| Formula | Symmetry | Case | Functional | Remark | Surface energy γ [J m-2] |
|---|---|---|---|---|---|
| Pd2Cr2C | #166 | (10-11) facet, 4.8 Å thick film | r2SCAN+rVV10 | doubtful: it includes the strain energy of another functional's geometry | 2.0 |
| ordered AlP0.25As0.75 | #156 | (11-20) facet, 9.9 Å thick film | SCAN+rVV10 | doubtful: it includes the strain energy of another functional's geometry | 0.9 |
| In2AgAu6 | #136 | (100) facet, 13.3 Å thick film | PET-OMAD-S (machine-learned potential) | - | 1.0 |
| PtAg5 | P4/mmm | (110) surface, 8.0 Å film | MACE-MPA-0 (machine-learned potential) | - | 0.9 |
| ordered Mg0.2Hg0.8S0.2Te0.8 | #44 | (010) facet, 9.1 Å thick film | r2SCAN | - | 0.2 |
| MnAlGe | Pnma | (100) surface, 12.4 Å film | r2SCAN+rVV10 | doubtful: it includes the strain energy of another functional's geometry | 1.8 |
| CuPtZr4 | #123 | (110) facet, 4.6 Å thick film | r2SCAN | - | 1.7 |
| MoW2Ta2 | #166 | (10-11) facet, 11.3 Å thick film | WC | doubtful: it includes the strain energy of another functional's geometry | 3.7 |